Calculated properties

Formula & Space group & System & Method & Magnetization M [μ_B/atom] \\
\hline
Fe$_8$Co$_5$Pd$_3$ intermetallic & Cmm2 & (001) in-plane biaxial strain of +3% & PBE & 2.05 \\